Simulation summary

Q: What does phonons alone in r²SCAN, at 300 K give for Rh₂Hf in #62?
A: The electron λ_mfp (300 K, r2SCAN) is 6.2 nm.